Within r²SCAN+rVV10, the band of the rock of CH3 bonded to Si (the 3rd highest in wavenumber of 3 such; one mode per cell) at the reacting site before the step O-SiMe3* + Al2Me6 → O-Al2Me5* + SiMe4 (earlier: SiMe3(NMe2) binds at O-H and loses NMe2 as HNMe2) on α-cristobalite SiO2(101) with 4.9 single silanols per nm² (1.6 nm² cell) (remark: such values missed their lab check in r2SCAN+rVV10) is found to have a vibrational frequency in the harmonic approximation of 665 cm^-1 and an ω_harm (D in place of H) of 501 cm^-1.